DFT results

CaBi2O6 (11-21) in P-31m, no. 162 (terminated by a half layer of Bi over O, from the bulk band edges) was studied in hybrid DFT (HSE06), where its conduction band minimum below the vacuum level equals 5.05 eV.

Within DFT (r2SCAN), the (01-12) surface of Ba3CaNb2O9 in P-3m1 (ending in half a plane of O over BaNb) is found to have a displacement of surface oxygen atoms away from the middle of the slab of 0.31 Å.

V_{O} in Pr2(HPO3)3·H2O in P21/c, no. 14 (position 4e, fractional coordinates 0.34, 0.12, 0.8, with the crystal's decomposition phases as atomic reservoirs) was studied in r²SCAN with HSE06 band edges (remark: further charges may be stable), where its formation energy at the VBM for charge state +2 equals -5.28 eV and its formation energy at the VBM for charge state 0 equals 0.36 eV.

GaS2 (010) in P-1, no. 2 (terminated by S over S and 2 Ga, from the bulk band edges) was studied in r²SCAN+rVV10, where its conduction band minimum below the vacuum level equals 3.97 eV.

Within r²SCAN with HSE06 band edges, H_{i} in ordered Mg0.4Zn0.6Se0.2S0.8 in I-4m2, no. 119 (Δμ at the growth limit of lowest defect ΔH_f) is found to have a formation energy at the VBM for charge state +1 of 0.07 eV and a formation energy at the VBM for charge state -1 of 4.26 eV.

Within DFT (r2SCAN), ordered CuInSe0.5S1.5 in C2, no. 5 is found to have a ΔE_f of -0.62 eV per atom.

Within r²SCAN with HSE06 band edges, La_{Ca} in Ca4NiO6 in R-3c, no. 167 (18e Wyckoff site, (x, y, z) = (0.37, 0, 0.25)) (remark: further charges may be stable) is found to have a FWHM at 300 K of the luminescence from hole capture by a centre of charge 0 of 0.53 eV.

Within DFT (r2SCAN), BaSrGa3 (131) in Cmcm, no. 63 (terminated by Ga over Ga and Ba) is found to have a γ_surf of 0.66 J/m².

S_{As} in GeSi2As3 in C2/m, no. 12 (4i position, fractional coordinates 0.33, 0, 0.33) was studied in hybrid DFT (HSE06), where its donor level (+/0) above E_v equals 1.21 eV and its donor level (+/0) below E_c equals 0.04 eV.

Sm_{Zn} in ordered Mg0.5Zn0.5Te in I-42d, no. 122 was studied in r²SCAN+rVV10 with HSE06 band edges (remark: further charges may be stable; 4f levels left out), where its donor level (+/0) above E_v equals 2.25 eV and its donor level (+/0) below E_c equals 0.54 eV.

Within DFT (r2SCAN), a dilute Co impurity in eta-Mn3N2 in I4/mmm, no. 139 (remark: it replaces Mn) is found to have a solution energy E_sol at solute saturation of 0.66 eV, a volume difference relative to the pure host of -3.0 Å³ per solute atom and a magnetic moment m of the solute of 1.5 μ_B.

The (001) surface of Pd(SeO3)2 in P21/c (ending in half a plane of O over half a plane of O and Se) was studied in DFT (r2SCAN), where its displacement of surface oxygen atoms away from the middle of the slab equals -0.22 Å.